Formula; Case; Theory; Remark; Initial-state O 1s binding-energy shift (relative to its element's mean in the defect-free film) [eV]; Initial-state O 1s binding-energy shift (relative to the same atom without the defect) [eV]
low-density non-crystalline InGaZnO4 (mass density 5.24 g/cm³); "O atom (bonded to 1 In, 1 Ga and 1 Zn; 2.95 Å from the defect) at interstitial H (charge -1; as H on metal; nearest metals Ga at 1.5 Å, Zn at 2.7 Å, Ga at 2.8 Å, Ga at 3.0 Å and In at 3.0 Å)"; r2SCAN; "not checked against measurements; a learned potential made the glass; usually not the lowest form at this charge; without the cell's charged background, about 0.2 eV higher per unit of positive charge; with the core hole its sign may differ"; -0.26; 0.55